Computed values

Q: What does r2SCAN+rVV10 give for an O3≡Ge• dangling bond near the GeO2/Ge(001) interface (3.7 Å into the amorphous GeO2 from interface 2, total charge 0, reaction: Ge-H + HF → Ge-F + H2) (remark: one path at one site in one model; not checked against measurements)?
A: The ETS − EIS is 1.83 eV, the reverse reaction barrier is 1.71 eV and the total-energy change from initial to final state is 0.12 eV.

Q: What does r2SCAN give for an O atom (bonded to 1 Ga and 2 Zn; 3.39 Å from the defect) at an O vacancy holding one H (charge -1; as H on metal; the missing O was bonded to 4 Zn; nearest metals Zn at 1.4 Å, Zn at 1.6 Å, Zn at 1.8 Å, Zn at 2.2 Å and Zn at 3.6 Å) in amorphous oxide of Ga and Zn in the atomic ratio 1:5 (remark: such values missed their lab check; a learned potential made the glass; metals trap two of the electrons, and in HSE06 such forms are almost never as stable as charge +1)?
A: The NQCC C_Q for ¹⁷O is 4.21 MHz and the EFG asymmetry parameter η is 0.63.

Task: estimate the scalar-relativistic PBE0 result for a neutral Fe atom interacting with a neutral Ru atom in vacuum (lowest-lying state found, classical elastic scattering, repulsive part of the interaction, vs. relative kinetic energy) (remark: not checked against measurements).
Answer: diffusion cross section at 100 eV 3.60 Å², diffusion cross section at 300 eV 2.35 Å², diffusion cross section at 1000 eV 1.36 Å² and diffusion cross section at 3000 eV 0.729 Å²

Q: What does HSE06 give for the Zn–vacancy pair (v_Si–Zn_Si) in c-silicon (charge -1, spin 1/2, about Cs symmetry, nucleus: Si with 4 Si at 2.36 to 2.38 Å, 4.01 Å from the atom with the most spin) (remark: the isotropic part lacks core polarization)?
A: The isotropic hyperfine constant a(²⁹Si) is -12.0 MHz and the ²⁹Si dipolar hyperfine coupling T (A∥ = a_iso + 2T) is -2.05 MHz.

Q: What does RPBE on r2SCAN geometries give for La diffusing by the vacancy mechanism in cubic scandium trialuminide [Pm-3m] (Al sublattice, paired with V_Al, rich limits at the elemental references or the onset of spontaneous vacancy formation, other compounds not considered) (remark: the same calculation in r2SCAN missed its lab check; diffusion in real samples may be far faster)?
A: The activation energy of diffusion with equilibrium vacancies, Al-rich is 2.03 eV and the activation energy of diffusion with equilibrium vacancies, Sc-rich is 1.44 eV.

Task: estimate the ωB97M-V/C-PCM//B3LYP-D4 with no outer waters result for the aqueous equilibrium [NbO(OH)4(H2O)]⁻ + C3H4O4 ⇌ [NbO(C3H2O4)(OH)2(H2O)]⁻ + 2 H2O (ligand, in any protonation state: malonate) (remark: not checked against measurements, and ωB97M-V/SMD's mean absolute error on binding constants is 8.1 log units).
Answer: log K at 25 °C 13.6

Task: estimate the optB88-vdW//rev-vdW-DF2 result for the TaN(10-11) surface reaction TaNF3* → TaNF2* + F* (ε phase, N-terminated slab) (remark: the same calculation in rev-vdW-DF2 missed its lab check).
Answer: forward activation barrier from the adsorbed reactant 0.46 eV

Q: What does HSE06 give for the Si-O pair (Si_Al–O_N) in 2H-aluminum nitride (most stable geometry for each charge state) (remark: not checked against measurements)?
A: The (1−/0) thermodynamic transition level above the valence band edge is 5.57 eV, the d(ET − EV)/dp, 0/-1 level is 6 meV/GPa and the pressure dependence of the (0/-1) level depth below EC, d(EC − ET)/dP is 38 meV/GPa.

Q: What does HSE06 give for tetragonal Hf0.5Zr0.5O2 (P42/nmc) whose cation sites are 3.12% La and 3.12% Y and whose O sites are 1.56% vacant for charge compensation (zero pressure, one Hf15Zr15LaYO63 SQS) (remark: not checked against measurements; the tetragonal cell is distorted, and is tetragonal only on average; the cell is held, and may deform if free)?
A: The average high-frequency dielectric constant ε∞ is 4.51.

Task: estimate the r2SCAN-D4//ωB97X-D3(BJ) result for the gas-phase ion-pair formation e⁻ + AlEt → Al⁺ + C2H5⁻ + e⁻ (remark: not checked against measurements).
Answer: minimum energy thermochemically required for the reaction at 0 K 9.08 eV

Task: estimate the r2SCAN-D4//ωB97X-D3(BJ) result for dissociative electron capture by gaseous TiF4 to give TiF3⁻ and atomic fluorine (remark: not checked against measurements).
Answer: minimum energy thermochemically required for the reaction at 0 K 5.16 eV

Task: estimate the r2SCAN+rVV10 result for a 3-atom Au cluster on TiN(111) terminated by a complete NH layer at the positions of the next N layer (unreacted on the surface) (remark: this method missed its lab check; an idealized termination).
Answer: energy of the heaped or upright form less the flat-lying form 0.82 eV